We ran DFT-r2SCAN on rhombohedral Cs2SrCu2H6 [#166] and found that its volume is 19.2 Å³ per atom. We ran DFT-r2SCAN on tetragonal KAc2AlO5 [#140] and found that its volume is 16.0 Å³ per atom. We ran DFT-r2SCAN on orthorhombic In7Sn5 [#25] and found that its volume is 26.9 Å³ per atom. We ran DFT-r2SCAN on rhombohedral AgBi2VO6 [#146] and found that its volume is 14.0 Å³ per atom. We ran r2SCAN+rVV10 on tetragonal La4Sb2Te [#122] and found that its volume is 32.0 Å³ per atom. We ran r2SCAN+U on monoclinic Sr4CaYCu4Co2O14 [#12] and found that its volume is 12.8 Å³ per atom. When rhombohedral Rb3Ag3P2 [#166] is calculated with r2SCAN+rVV10, the volume is 27.9 Å³ per atom. When orthorhombic BaCa5Mg2 [#71] is calculated with DFT-r2SCAN, the volume is 41.0 Å³ per atom.